Calculated properties

Within r2SCAN, LiEuCdGe (lithium europium cadmium germanide) [F-43m, No. 216] is found to have a calculated VBM–CBM gap of 0.00 eV. Lu3BiO6 (lutetium bismuth oxide) [R-3, No. 148] was studied in HSE06, where its calculated VBM–CBM gap equals 3.78 eV. Within PBE, K3BiS4 (potassium bismuth sulfide) [I-43m, No. 217] is found to have a calculated VBM–CBM gap of 1.18 eV. WCoB (tungsten cobalt boride) [Pnma, No. 62] was studied in r2SCAN, where its calculated VBM–CBM gap equals 0.00 eV. NiFe2O4 [P4122] was studied in r2SCAN, where its calculated VBM–CBM gap equals 1.08 eV. Within HSE06, BaZn2F6 [P63/mcm] is found to have a calculated VBM–CBM gap of 7.12 eV. Within r2SCAN, La3AsTe2 [P63/mmc] is found to have a calculated VBM–CBM gap of 0.00 eV. ReO2 (rhenium oxide) [Fm-3m, No. 225] (NSP calculation) was studied in PBE, where its calculated VBM–CBM gap equals 0.00 eV.